| Crystal | Space group | Case | Theory | Remark | Result |
|---|---|---|---|---|---|
| tetragonal PbTiO3 | P4mm | interstitial H, with the pure elements as reservoirs | rev-vdW-DF2 with HSE06 band edges | a lower state may be missing; not checked against measurements | formation energy with Fermi level in mid gap 0.32 eV; most stable charge with Fermi level in mid gap 1 e |
| ferroelectric LiNbO3 | R3c | copper on the lithium site, with the pure elements as reservoirs | r2SCAN with HSE06 band edges | not checked against measurements | formation energy with Fermi level in mid gap 3.00 eV; most stable charge with Fermi level in mid gap 1 e |
| InN | - | molybdenum on the indium site, with the pure elements as reservoirs | rev-vdW-DF2 with HSE06 band edges | an unsure finite-size correction; not checked against measurements | formation energy with Fermi level in mid gap -3.03 eV; most stable charge with Fermi level in mid gap 3 e |
| zinc-blende Ge0.5Si0.5 | - | cadmium on the silicon site, with the pure elements as reservoirs | r2SCAN with HSE06 band edges | not checked against measurements | formation energy with Fermi level in mid gap 1.86 eV; most stable charge with Fermi level in mid gap -1 e |
| tetragonal HfO2 | - | silicon on the hafnium site, with the pure elements as reservoirs | rev-vdW-DF2 with HSE06 band edges | not checked against measurements | formation energy with Fermi level in mid gap 3.18 eV; most stable charge with Fermi level in mid gap 0.00 e |
| 3C-SiC | - | iridium on the silicon site, with the pure elements as reservoirs | rev-vdW-DF2 with HSE06 band edges | not checked against measurements | formation energy with Fermi level in mid gap 3.88 eV; most stable charge with Fermi level in mid gap 1 e |
| LiNbO3-type LiTaO3 | - | boron on the oxygen site, with the pure elements as reservoirs | r2SCAN with HSE06 band edges | an unsure finite-size correction; not checked against measurements | formation energy with Fermi level in mid gap 1.17 eV; most stable charge with Fermi level in mid gap 5 e |
| AlN | - | potassium on the aluminum site, with the pure elements as reservoirs | rev-vdW-DF2 with HSE06 band edges | not converged with the cell's size; not checked against measurements | formation energy with Fermi level in mid gap 7.73 eV; most stable charge with Fermi level in mid gap -2 e |
| sinoite (Si2ON2) | - | calcium on the silicon site, with the pure elements as reservoirs | rev-vdW-DF2 with HSE06 band edges | not converged with the cell's size; not checked against measurements | formation energy with Fermi level in mid gap 3.06 eV; most stable charge with Fermi level in mid gap -2 e |
| wurtzite BeO | - | ruthenium on the beryllium site, with the pure elements as reservoirs | HSE06 | a hybrid suits this metal reservoir poorly; not checked against measurements | formation energy with Fermi level in mid gap 8.85 eV; most stable charge with Fermi level in mid gap 0.00 e; formation energy with Fermi level at valence band top (charge +3) 2.48 eV; formation energy with Fermi level at valence band top (charge +2) 2.69 eV; formation energy with Fermi level at valence band top (charge +1) 5.08 eV; formation energy with Fermi level at valence band top (charge 0) 8.85 eV |
| wurtzite GaN | P63mc | interstitial Pt, with the pure elements as reservoirs | rev-vdW-DF2 with HSE06 band edges | a lower state may be missing; not checked against measurements | formation energy with Fermi level in mid gap 7.05 eV; most stable charge with Fermi level in mid gap 0.00 e |
| rhombohedral YOF | - | interstitial ruthenium, with the pure elements as reservoirs | r2SCAN with HSE06 band edges | a lower state may be missing; not checked against measurements | formation energy with Fermi level in mid gap 4.87 eV; most stable charge with Fermi level in mid gap 2 e |